Compound, Symmetry, Case, Functional, Remark, Net magnetic moment [μB per atom], lab value
TaCoAl2, Fmmm, -1.6% uniaxial strain along [010], DFT (PBEsol), -, 0.00, -
Cs2Co2Zn4O7, P42/mnm, -, r2SCAN meta-GGA, -, 0.00, -
Heusler MnFe2Al, Fm-3m, +0.8% uniaxial strain along [110], DFT (PBEsol), not the ground state, 0.51, "unstrained MnFe2Al (L2_1, Fm-3m): saturation moment per atom = 0.395 μB"
manganese gallium nitride, No. 221, -0.8% biaxial strain in the (001) plane, DFT (PBEsol), -, 0.56, -
Mn3InC, No. 221, -, DFT (PBEsol), -, 0.86, -
Ru2Ir2Co, No. 160, "+4.5% uniaxial strain along [0001], other dimensions held", BLYP, -, 0.31, -
VTa2NbO8, Cmm2, +1% biaxial strain in the (001) plane, DFT-LDA, -, 0.24, -
Cu2PtNi, No. 65, -, r2SCAN meta-GGA, -, 0.21, -
Na6MnTe4, P63mc, spins alternating (0001) planes, DFT (PBEsol), -, 0.00, -
Ca4Fe3B2C3, No. 12, -, DFT (PBE), -, 0.48, -
vanadium ditelluride, -, two-dimensional (2D) nanosheet, r2SCAN meta-GGA, doubtful, 0.44, -
Mn6CuAl, No. 123, -, DFT (PBEsol), doubtful, 0.85, -
MnFe4, No. 139, +2% biaxial strain in the (001) plane, SCAN, -, 2.83, -
C15 LuFe2, -, spins ferromagnetic, LDA (VWN), -, 0.97, LuFe2 (Fd-3m): saturation moment per atom = 0.967 μB
FePtNi6, No. 123, +1% uniaxial strain along [110], DFT (PBE), -, 0.86, -
HgMnSi, No. 216, on the lattice of AuMnSi, DFT (PBEsol), -, 1.40, -
Ti5CoSb9, P4/n, -, DFT (PBE), -, 0.00, -
manganese aluminum, No. 221, -, DFT (PBEsol), -, 0.92, -
Bi2MnFeO6, No. 123, at 16 GPa, DFT (PBE), -, 0.58, -
TiCoPtAl, No. 47, -, DFT (PBEsol), -, 0.22, -
MnFe5, P2/m, +0.5% biaxial strain in the (010) plane, DFT (PBEsol), -, 1.88, -
Sr2MnO4, I4/mmm, -1% uniaxial strain along [110], r2SCAN meta-GGA, -, 0.00, -
ilmenite-type manganese metastannate, -, +0.75% shear strain between [11-20] and [0001], DFT (PBEsol), not the ground state, 1.00, -
ordered CoSi0.5Ge0.5, No. 123, -, r2SCAN meta-GGA, -, 0.47, -